compound	system	functional	remark	change in standard Gibbs free energy at 25 °C [kJ mol⁻¹]
aqueous conversion of [Cu(C6H5N3)2(H2O)4]²⁺ (octahedral, doublet, ligand bound by 2 ring N, protonated at ring N ×2) to [Cu(C6H5N3)2(H2O)2]²⁺ (square planar, doublet, ligand bound by 2 ring N, protonated at ring N ×2)	balanced by liquid water; ligand, in any protonation state: benzotriazole	PBE0-D3(BJ)/SMD//B3LYP-D4 with no outer waters	not checked against measurements	10.1
aqueous conversion of [Cd(H2PO4)2(H2O)4] (octahedral, singlet, ligand bound by 2 phosphoryl O, protonated at phosphoryl O ×4) to [Cd(H2PO4)2(H2O)3] (trigonal bipyramidal, singlet, ligand bound by 2 phosphoryl O, protonated at phosphoryl O ×4)	balanced by liquid water; ligand, in any protonation state: phosphate	LC-ωPBE-D3(BJ)/SMD//B3LYP-D4 with no outer waters	not checked against measurements	4.1
the aqueous conversion of [Ti(C4H5O6)(OH)2(H2O)2]⁺ (distorted octahedral, singlet, ligand bound by 1 alcohol O and 1 alcohol OH, protonated at carboxyl O ×2 and coordinated alcohol O) to [Ti(C4H4O6)(OH)(H2O)3]⁺ (octahedral, singlet, ligand bound by 1 alcohol O and 1 carboxyl O, protonated at alcohol O and carboxyl O)	balanced by liquid water; ligand, in any protonation state: L-tartrate	ωB97M-V/SMD//B3LYP-D4 with no outer waters	not checked against measurements	-1.8
the aqueous conversion of [Fe(C4H5NO4)(H2O)3]⁺ (distorted octahedral, sextet, ligand bound by 1 amine N and 2 carboxyl O) to [Fe(C4H5NO4)(H2O)3]⁺ (octahedral, sextet, ligand bound by 1 amine N and 2 carboxyl O)	ligand, in any protonation state: iminodiacetate	LC-ωPBE-D3(BJ)/SMD//B3LYP-D4 with no outer waters	not checked against measurements	0.6